Computed values

AlZnCdSbTe2 [Cm] (temperature: 300) was studied in HSE, where its κ_ph at room temperature along the most thermally conductive direction, from the BTE at the HSE06 level equals 6.96 W m⁻¹ K⁻¹, its κ_L,avg (300 K, isotopically pure, BTE, HSE06) equals 6.55 W m⁻¹ K⁻¹, its relative weight of the four-phonon channel in the scattering of phonons that carry heat, from HSE06-based Boltzmann transport at room temperature equals 14.0 %, its mean free path above which phonons carry half of the heat at room temperature (Boltzmann transport, HSE06) equals 195.0 nm, its lattice thermal conductivity along the a axis at room temperature from the Boltzmann transport equation with HSE06 equals 6.11 W m⁻¹ K⁻¹ and its κ_L along b at room temperature (BTE, HSE06) equals 6.96 W m⁻¹ K⁻¹.